AgAuIn2S4 [I-42m]
functional: r2SCAN+rVV10
mean Bader basin volume (Ag): 21.9 Å³
mean Bader basin volume (Au): 25.7 Å³
mean Bader basin volume (In): 19.0 Å³
mean Bader basin volume (S): 26.6 Å³

Ba3Au4Zn7 [C2/m]
functional: DFT (r2SCAN)
mean Bader basin volume (Ba): 26.1 Å³
mean Bader basin volume (Au): 29.5 Å³
mean Bader basin volume (Zn): 18.1 Å³

VPt12Zn3 [P4/mmm]
functional: DFT (r2SCAN)
mean Bader basin volume (V): 8.9 Å³
mean Bader basin volume (Pt): 16.5 Å³
mean Bader basin volume (Zn): 9.8 Å³

PbFePuO6 [P-31c]
functional: r2SCAN+U
mean Bader basin volume (Pb): 21.7 Å³
mean Bader basin volume (Fe): 7.8 Å³
mean Bader basin volume (Pu): 13.2 Å³
mean Bader basin volume (O): 15.0 Å³